First-principles data

According to r2SCAN+rVV10, CdI2-type ZrTe2 has a shear modulus of 21 GPa and a Young's modulus of 49 GPa.
Measurements on GeS2 (phase not stated) find a formation enthalpy of -125.4 kJ/mol (298 K). According to HSE06+D3, GeS2 (R-3m) (non-spin-polarized) has a formation energy of -0.30 eV per atom.
At the r2SCAN, against HSE06's band edges level, an Ag atom occupying a Mg lattice site (AgMg) in ilmenite-type MgSnO3 (R-3) shows a defect's donor level, below the conduction-band bottom of 2.48 eV, a defect's acceptor level, above the valence-band top of 2.82 eV and a defect's deepest level, from the nearer band edge of 2.03 eV.
According to HSE06+D3, InAsO3 (R-3) has a volume of 14.6 Å³ per atom.